Calculated properties

| Compound | Symmetry | System | Method | Remark | Result | experimental value |
|---|---|---|---|---|---|---|
| C15 LaPt2 | Fd-3m | - | PBEsol | - | DOS within ~0.2 eV of EF 0.365 states/eV per atom | - |
| CoNbS4 | P-6m2 | - | revPBE | - | DOS within ~0.2 eV of EF 0.745 states/eV per atom | - |
| ZrSiTe | P4/nmm | - | LDA | - | DOS within ~0.2 eV of EF 0.254 states/eV per atom | - |
| MoP | P-6m2 | - | PBE | - | DOS within ~0.2 eV of EF 0.407 states/eV per atom; average vF 5.983 10⁵ m/s | - |
| cubic BaCuH3 | Pm-3m | - | PBE | doubtful | DOS within ~0.2 eV of EF 0.068 states/eV per atom | - |
| monoclinic Ag2AuCu3Sn2 | Pm | lattice parameters set to Ag2Cu3NiSn2 values | LDA | - | DOS within ~0.2 eV of EF 0.237 states/eV per atom | - |
| orthorhombic ordered NiGe0.5Si0.5 | Pmn21 | +3% uniaxial strain parallel to [100] | PBE | - | DOS within ~0.2 eV of EF 0.274 states/eV per atom; energy relative to the unstrained structure 3.801 meV per atom; uniaxial stress (tension positive) 2.933 GPa | - |
| monoclinic ordered Ga2S1.5Te1.5 | C2/m | - | r2SCAN+rVV10 | - | DOS within ~0.2 eV of EF 0.218 states/eV per atom | - |
| orthorhombic BGaPSb | Pmm2 | - | SCAN | - | DOS within ~0.2 eV of EF 0.298 states/eV per atom; average vF 8.267 10⁵ m/s | - |
| trigonal Ag2CdSn | P3m1 | - | r2SCAN+rVV10 | - | DOS within ~0.2 eV of EF 0.329 states/eV per atom; average vF 9.317 10⁵ m/s | - |
| monoclinic PdPt3Si4 | Pm | lattice parameters set to Pt3NiSi4 values | LDA | - | DOS within ~0.2 eV of EF 0.216 states/eV per atom | - |
| TlAl2CAs | P4mm | - | LDA | doubtful | DOS within ~0.2 eV of EF 0.123 states/eV per atom | - |
| Al2C3Ti5 MAX phase | - | (10-10) biaxial strain, ε = +1% | PBEsol | - | DOS within ~0.2 eV of EF 0.336 states/eV per atom; energy relative to the unstrained structure 2.816 meV per atom; mean in-plane stress σ∥ (positive = tensile) 3.464 GPa | - |
| tetragonal Ba2HfO6Ru | P4/mmm | (001) biaxial strain, ε = +0.8% | LAK | not the ground state | DOS within ~0.2 eV of EF 0.229 states/eV per atom; electron spin polarization in an energy window around EF -81.84 %; maximum site-projected spin moment 1.577 μ_B | - |
| Fe2SeTe | P4mm | - | rev-vdW-DF2 | - | DOS within ~0.2 eV of EF 0.784 states/eV per atom; average vF 2.643 10⁵ m/s; electron spin polarization in an energy window around EF 0.74 %; maximum site-projected spin moment 1.744 μ_B | - |
| monoclinic C2N3Nb2W3 | Pm | +3% (010) biaxial strain, out-of-plane dimension fixed | TPSS | - | DOS within ~0.2 eV of EF 0.172 states/eV per atom | - |
| breithauptite (NiSb) | P63/mmc | - | PBE | - | DOS within ~0.2 eV of EF 0.543 states/eV per atom | - |
| trigonal NbS2Se2W | P3m1 | - | PBE | - | DOS within ~0.2 eV of EF 0.460 states/eV per atom | - |
| hexagonal Co4GeMg | P-6m2 | at 10 GPa | PBE | - | DOS within ~0.2 eV of EF 1.520 states/eV per atom; electron spin polarization in an energy window around EF -60.05 %; maximum site-projected spin moment 1.204 μ_B | - |
| orthorhombic Si2TaTi | Pmm2 | - | PBEsol | - | DOS within ~0.2 eV of EF 0.569 states/eV per atom | - |
| tetragonal Co7Mn | P4/mmm | +1.5% uniaxial strain parallel to [100] | PBEsol | - | DOS within ~0.2 eV of EF 1.498 states/eV per atom; electron spin polarization in an energy window around EF -20.69 %; maximum site-projected spin moment 1.655 μ_B; energy relative to the unstrained structure 1.375 meV per atom; uniaxial stress (tension positive) 2.896 GPa | - |
| ZrPtNi2Si4 | Pm | at 8 GPa | PBE | - | DOS within ~0.2 eV of EF 0.364 states/eV per atom | - |
| fluorite-type CoSi2 | Fm-3m | at 12 GPa | LDA | - | DOS within ~0.2 eV of EF 0.326 states/eV per atom; average vF 7.771 10⁵ m/s | - |
| tetragonal NiO3Sc | P4mm | at 6 GPa | PBEsol | - | DOS within ~0.2 eV of EF 0.271 states/eV per atom | - |
| PtNiAs | P4/nmm | - | LDA | - | DOS within ~0.2 eV of EF 0.706 states/eV per atom | - |
| α-Fe | - | - | PBEsol | - | DOS within ~0.2 eV of EF 0.948 states/eV per atom; average vF 4.168 10⁵ m/s; electron spin polarization in an energy window around EF 44.40 %; maximum site-projected spin moment 2.071 μ_B | ordered moment = 2.2 μB (bcc, for Fe, 0 K, neutron diffraction) |
| monoclinic ordered CrW0.5Mo0.5N2 | Cm | - | RPBE | - | DOS within ~0.2 eV of EF 0.629 states/eV per atom | - |
| tetragonal IrMnTi2 | P4/mmm | - | RPBE | doubtful | DOS within ~0.2 eV of EF 0.213 states/eV per atom | - |
| hexagonal AlInSe3 | P63/mmc | - | PBE | doubtful | DOS within ~0.2 eV of EF 0.013 states/eV per atom | - |
| ZrTe2 | - | sheet | r2SCAN | - | DOS within ~0.2 eV of EF 0.168 states/eV per atom | - |
| tetragonal AuI6InK2 | P4/mmm | - | WC | doubtful | DOS within ~0.2 eV of EF 0.114 states/eV per atom | - |
| monoclinic ClCu2N | C2 | - | PBEsol | doubtful | DOS within ~0.2 eV of EF 0.202 states/eV per atom | - |